Formula  Space group  System  Theory  Formation energy before geometry optimization [eV]  net magnetic moment change Δμ [Bohr magnetons]
SrNb8O14  Pbam  neutral Sr vacancy, Sr-rich  r²SCAN  6.36  2